DFT results

crystal & space group & functional & result \\
\hline
antimony sulfate & R-3 & r²SCAN & Sb 5s orbital occupancy per atom 1.7; mean energy of the filled antimony 5s states measured from the valence band edge -5.68 eV; Sb 5p orbital occupancy per atom 1.3; mean energy of the filled antimony 5p states measured from the valence band edge -5.15 eV; S 3p orbital occupancy per atom 1.2; mean energy of the filled sulfur 3p states measured from the valence band edge -6.40 eV \\
K2SrPuF8 & I-4m2 & r2SCAN+U & K 3p orbital occupancy per atom 6.0; mean energy of the filled potassium 3p states measured from the valence band edge -10.05 eV; Pu 6d orbital occupancy per atom 1.1; mean energy of the filled plutonium 6d states measured from the valence band edge -3.36 eV; Pu 5f orbital occupancy per atom 4.6; mean energy of the filled plutonium 5f states measured from the valence band edge -1.06 eV \\
Zr11Rh4In9 & Cmmm & r²SCAN & In 5p orbital occupancy per atom 2.3; centre of gravity of the occupied In 5p states with respect to the Fermi energy -2.82 eV \\
Ni3GaAl2 & P4/mmm & r²SCAN & Al 3p orbital occupancy per atom 2.4; centre of gravity of the occupied Al 3p states with respect to the Fermi energy -4.62 eV \\
Ba2PtGa3 & Pmm2 & r²SCAN & Ga 4p orbital occupancy per atom 2.5; centre of gravity of the occupied Ga 4p states with respect to the Fermi energy -2.15 eV \\
WRhPt3 & C2/c & r²SCAN & W 5d orbital occupancy per atom 4.7; centre of gravity of the occupied W 5d states with respect to the Fermi energy -3.62 eV; Rh 4d orbital occupancy per atom 8.3; centre of gravity of the occupied Rh 4d states with respect to the Fermi energy -2.89 eV; Pt 5d orbital occupancy per atom 8.9; centre of gravity of the occupied Pt 5d states with respect to the Fermi energy -3.97 eV \\
BaCuSbSe3 & Pbam & r2SCAN+rVV10 & Sb 5p orbital occupancy per atom 2.7; Se 4p orbital occupancy per atom 4.9; mean energy of the filled selenium 4p states measured from the valence band edge -2.79 eV \\
Y3Rh2In3 & P-62m & r²SCAN & In 5p orbital occupancy per atom 2.1; centre of gravity of the occupied In 5p states with respect to the Fermi energy -2.32 eV \\
Hf2Pt2In & P4/mbm & r²SCAN & Hf 5d orbital occupancy per atom 2.9; centre of gravity of the occupied Hf 5d states with respect to the Fermi energy -3.16 eV; Pt 5d orbital occupancy per atom 8.9; centre of gravity of the occupied Pt 5d states with respect to the Fermi energy -4.19 eV; In 5s orbital occupancy per atom 1.1; centre of gravity of the occupied In 5s states with respect to the Fermi energy -6.32 eV \\
V3Ru & Cmcm & r²SCAN & V 3d orbital occupancy per atom 3.9; centre of gravity of the occupied V 3d states with respect to the Fermi energy -1.81 eV; Ru 4d orbital occupancy per atom 7.3; centre of gravity of the occupied Ru 4d states with respect to the Fermi energy -3.32 eV \\
YScIrZn & F-43m & r²SCAN & Zn 3d orbital occupancy per atom 9.9; centre of gravity of the occupied Zn 3d states with respect to the Fermi energy -7.50 eV \\
NaAlGe2O6 & C2/c & r²SCAN & Al 3p orbital occupancy per atom 0.7; mean energy of the filled aluminum 3p states measured from the valence band edge -2.91 eV; Ge 4s orbital occupancy per atom 0.5; mean energy of the filled germanium 4s states measured from the valence band edge -7.14 eV; Ge 4p orbital occupancy per atom 1.0; mean energy of the filled germanium 4p states measured from the valence band edge -3.80 eV \\
HfPtSn & F-43m & r²SCAN & Sn 5p orbital occupancy per atom 3.0; mean energy of the filled tin 5p states measured from the valence band edge -2.97 eV \\
CdGaAlTeS3 & P1 & r2SCAN+rVV10 & Te 5s orbital occupancy per atom 1.7; mean energy of the filled tellurium 5s states measured from the valence band edge -10.19 eV; Te 5p orbital occupancy per atom 4.5; mean energy of the filled tellurium 5p states measured from the valence band edge -1.53 eV; S 3p orbital occupancy per atom 4.8; mean energy of the filled sulfur 3p states measured from the valence band edge -2.51 eV \\
CaRh2Cu4 & I4/mmm & r²SCAN & Rh 4d orbital occupancy per atom 8.5; centre of gravity of the occupied Rh 4d states with respect to the Fermi energy -2.63 eV; Cu 3d orbital occupancy per atom 9.8; centre of gravity of the occupied Cu 3d states with respect to the Fermi energy -2.87 eV \\
BaAgZn2 & R3m & r²SCAN & Ba 5p orbital occupancy per atom 6.0; centre of gravity of the occupied Ba 5p states with respect to the Fermi energy -14.28 eV; Ag 4d orbital occupancy per atom 9.9; centre of gravity of the occupied Ag 4d states with respect to the Fermi energy -5.16 eV; Zn 3d orbital occupancy per atom 10; centre of gravity of the occupied Zn 3d states with respect to the Fermi energy -7.45 eV \\
Sr2TiPt4Ga3 & P-4m2 & r²SCAN & Ti 3d orbital occupancy per atom 2.8; centre of gravity of the occupied Ti 3d states with respect to the Fermi energy -2.20 eV; Pt 5d orbital occupancy per atom 9.0; centre of gravity of the occupied Pt 5d states with respect to the Fermi energy -3.78 eV; Ga 4s orbital occupancy per atom 1.4; centre of gravity of the occupied Ga 4s states with respect to the Fermi energy -6.82 eV \\
C12H7N2O7Pr & Cc & r2SCAN+rVV10 & N 2p orbital occupancy per atom 3.5; mean energy of the filled nitrogen 2p states measured from the valence band edge -4.33 eV; H 1s orbital occupancy per atom 0.5; mean energy of the filled hydrogen 1s states measured from the valence band edge -6.55 eV \\
BaCoPuSe3 & Cmcm & r2SCAN+rVV10 & Ba 5p orbital occupancy per atom 6.0; centre of gravity of the occupied Ba 5p states with respect to the Fermi energy -13.81 eV; Co 3d orbital occupancy per atom 7.7; centre of gravity of the occupied Co 3d states with respect to the Fermi energy -2.10 eV; Pu 6d orbital occupancy per atom 2.3; Pu 5f orbital occupancy per atom 5.4 \\
Nb4SnC2S & P-6m2 & r²SCAN & C 2p orbital occupancy per atom 3.2; centre of gravity of the occupied C 2p states with respect to the Fermi energy -4.89 eV; S 3p orbital occupancy per atom 4.5; centre of gravity of the occupied S 3p states with respect to the Fermi energy -5.88 eV \\
CaNiF4 & C2/c & r2SCAN+U & Ni 3d orbital occupancy per atom 8.1; mean energy of the filled nickel 3d states measured from the valence band edge -1.77 eV; F 2p orbital occupancy per atom 5.8; mean energy of the filled fluorine 2p states measured from the valence band edge -2.68 eV \\
InTeS2 & R-3m & r2SCAN+rVV10 & In 5s orbital occupancy per atom 0.9; centre of gravity of the occupied In 5s states with respect to the Fermi energy -7.36 eV; In 5p orbital occupancy per atom 1.6; Te 5s orbital occupancy per atom 2.0; centre of gravity of the occupied Te 5s states with respect to the Fermi energy -11.03 eV; Te 5p orbital occupancy per atom 3.8 \\
K2CoNpO6 & I4/mmm & r2SCAN+U & Np 5f orbital occupancy per atom 3.6; mean energy of the filled neptunium 5f states measured from the valence band edge -1.87 eV; O 2p orbital occupancy per atom 4.7; mean energy of the filled oxygen 2p states measured from the valence band edge -2.62 eV \\
LaNi2 & C2/m & r²SCAN & La 5d orbital occupancy per atom 2.4; centre of gravity of the occupied La 5d states with respect to the Fermi energy -2.39 eV; La 4f orbital occupancy per atom 0.2; centre of gravity of the occupied La 4f states with respect to the Fermi energy -1.75 eV; Ni 3d orbital occupancy per atom 8.9; centre of gravity of the occupied Ni 3d states with respect to the Fermi energy -1.87 eV \\